DFT results

At the RPBE level, the Σ5 (310)[001] symmetric tilt grain boundary in bcc Mo (52-site bicrystal, 5.2 Å wide at its narrowest, GBs every 13 Å, 450 eV basis cutoff, strained along the GB normal at 0 K with lateral lattice constants fixed, ε = 0 at the pristine bicrystal length, positive = tensile) (remark: not fully relaxed) shows a normal stress (at 11.25% strain) of 18.4 GPa and a normal stress (at 12% strain) of 16.3 GPa. According to GGA-PBEsol, interstitial O at the Σ5 (210)[001] symmetric tilt grain boundary in fcc Cu (one O atom per 0.14 nm² of boundary, pulled along its normal at 0 K with the lateral lattice held, 30-site bicrystal 3.6 Å across at its narrowest with boundaries 12 Å apart, strain counted from the clean bicrystal's length, tension positive) has a normal stress (at 0% strain) of -5.8 GPa, a normal stress (at 3% strain) of 1.2 GPa and a normal stress (at 6% strain) of 6.6 GPa. According to r²SCAN, the Σ3 (111)[1-10] symmetric tilt grain boundary in bcc W (30-site bicrystal, 4.5 Å wide at its narrowest, GBs every 14 Å, 450 eV basis cutoff, strained along the GB normal at 0 K with lateral lattice constants fixed, ε = 0 at the pristine bicrystal length, positive = tensile) has a normal stress (at 18% strain) of 42.6 GPa, a normal stress (at 21% strain) of 45.3 GPa, a normal stress (at 22.5% strain) of 46.2 GPa and a normal stress (at 23.25% strain) of 46.6 GPa.